Crystal & System & Method & Remark & Result \\
\hline
an extra Cu atom in amorphous ZnSnO3 & charge +1, Fermi level at mid-gap, mean over cells' lowest sites & HSE06 on r2SCAN geometries & not checked against measurements; a learned potential made the glass & solution energy (against a free Cu atom) -3.58 eV \\
amorphous phase of In-Ga-Zn-O with 2:1:2 cation stoichiometry & O atom (neighbours Ga at 1.84 Å (which has 4 O), Zn at 1.98 Å (4 O), Zn at 2.05 Å (3 O), Zn at 2.08 Å (4 O); 2.99 Å from the defect) at an O vacancy holding two H (charge 0; as two H on metals; the missing O was bonded to 1 In, 1 Ga and 2 Zn; nearest metals Zn at 2.0 Å, Zn at 2.0 Å, Ga at 2.5 Å, In at 2.8 Å and Zn at 3.1 Å) & r2SCAN & such values missed their lab check; a learned potential made the glass; includes a lasting rearrangement of the glass; the sign means little, as η is near 1 & quadrupole coupling C_Q of ¹⁷O 2.49 MHz; field-gradient asymmetry η 0.96 \\
Br⁻ formation via the gas-phase ion-pair process SnBr + e → Br⁻ + Sn⁺ + e & - & CCSD(T)//ωB97X-D3(BJ) & not checked against measurements & thermochemical threshold energy at 0 K 7.15 eV \\
gas-phase reaction CoCl2(PMe3) → CoCl2 + PMe3 & - & PBE0-D3(BJ) & this method missed its lab check; a ground state's spin is unsure & bond dissociation enthalpy at 298 K 131.7 kJ/mol; reaction entropy at 298 K and 1 bar 127 J/(mol K) \\
an N dangling bond (backed by two Si) with added F near the interface of nitrided SiO2 on Si(001) & 2.0 Å into the amorphous SiO2 from interface 2 & HSE06 & one site in one model; the site was built around H, so may be tight; a lower structure may be missing; not checked against measurements & binding energy (positive if bound) relative to interstitial F 5.5 Å into the amorphous SiO2 (Fermi level at the VBM of Si) 0.10 eV; binding energy (positive if bound) relative to interstitial F 5.5 Å into the amorphous SiO2 (Fermi level at mid-gap of Si) -1.03 eV; binding energy (positive if bound) relative to interstitial F 5.5 Å into the amorphous SiO2 (Fermi level at the CBM of Si) -2.15 eV \\
copper cluster (n = 3) on a monolayer MoSe2 support & most stable structure located, not reacted with the substrate & r2SCAN+rVV10 & this method missed its lab check & binding energy per atom against isolated adatoms (positive if bound) 0.55 eV; energy to detach one atom as an isolated adatom 1.02 eV; energy per atom relative to the bulk metal 1.96 eV; binding energy per atom against free atoms (positive if bound) 2.17 eV \\
Cl-covered Si(110) surface & band of the antisymmetric Si-Cl stretch of Cl bonded to Si (2 modes per cell) at the reacting site after the step SiCl2(g) + Cl* → SiCl3* (at a surface Si atom), cell area 1.3 nm² & PBEsol & the product may have lower forms & mean length of the stretching bonds 2.043 Å \\
non-crystalline SiO2 with 4.1 surface OH groups per square nanometer & reaction [C4H12NSi]* + Mo(PhEt)2 → [C4H12NSi]Mo(PhEt)* + PhEt (Mo(PhEt)2 = bis(ethylbenzene)molybdenum) at a full inhibitor layer of bis(dimethylamino)dimethylsilane (bound by SiMe2(NMe2)2 + H* → SiC4H12N* + C2H7N; 2.1 per nm²), less one molecule per cell,, 1.45 nm² supercell & ωB97M-V//r2SCAN+rVV10 & not checked against measurements; a lower path may exist; from a constrained structure, not a true saddle; one patch of a glass that a learned potential made; the reference layer relaxed to a lower form; the slab has a lower form & transition-state energy (relative to the separated reactants) 1.54 eV; activation barrier (from the adsorbed state) 2.60 eV \\
gas-phase dissociative ionization e⁻ + WEtF5 → WEtF4 + F⁺ + 2 e⁻ & - & PBE0-D3(BJ)//ωB97X-D3(BJ) & not checked against measurements & thermochemical threshold energy at 0 K 21.62 eV \\
isolated neutral K–Lu diatomic system & lowest electronic state located, positive if the negative end points away from Lu & scalar-relativistic r2SCAN & - & dipole moment (2.2 Å apart) -4.14 D; dipole moment (2.4 Å apart) -4.49 D; dipole moment (2.6 Å apart) -4.66 D; dipole moment (2.8 Å apart) -4.78 D; dipole moment (3 Å apart) -4.94 D; dipole moment (3.25 Å apart) -5.27 D \\
gaseous diborane (B2H6) & B atom (bonded to 4 H and B; one of 2 alike), free molecule & RPBE ΔSCF on r2SCAN+rVV10 geometries & - & core-level B 1s binding energy (from the vacuum level, calibrated to one measured line) 197.10 eV; core-level B 1s binding-energy shift (relative to B bonded to 3 Cl in gaseous BCl3) -2.88 eV \\
otherwise H-covered Si(001)-2×1, with one Sn atom just under the site & reaction Ge2H6(g) → GeH3* + GeH3* (dissociative adsorption) at the two atoms of one dimer (bare Si and bare Si), 2.36 nm² cell & rev-vdW-DF2//r2SCAN+rVV10 & not checked against measurements & adsorption energy before reaction (negative if bound) -0.52 eV; reaction energy (from the separated reactants to the product) -2.40 eV \\